DFT results

PET-OMat-S (machine-learned potential) run on Fe₃B₄ (iron boride) (space group Immm) finished: arithmetic mean of the Voigt and Reuss shear moduli = 125.3 GPa, modulus of elasticity (Hill average) = 326.3 GPa, Hill-averaged Poisson ratio = 0.302, aggregate compressional wave velocity V_P = 8.213 km/s, aggregate shear-wave velocity V_S = 4.374 km/s, Debye temperature from elastic wave velocities = 738.9 K
SevenNet-l3i5 (machine-learned potential) run on Fe₂GeO₅ (space group Cmcm) finished: arithmetic mean of the Voigt and Reuss shear moduli = 65.82 GPa, modulus of elasticity (Hill average) = 173.6 GPa, Hill-averaged Poisson ratio = 0.319, aggregate compressional wave velocity V_P = 7.207 km/s, aggregate shear-wave velocity V_S = 3.718 km/s, Debye temperature from elastic wave velocities = 548.7 K